Calculations on polonium(II) iodide (PoI2) (C2/m, no. 12) with r2SCAN+rVV10 yield a net magnetic moment μ of 0.0 μB/atom.